Calculated properties

r2SCAN meta-GGA predicts that CaLaGa2 [Amm2] has a shear modulus of elasticity of 29 GPa and a Young's modulus of elasticity of 71 GPa.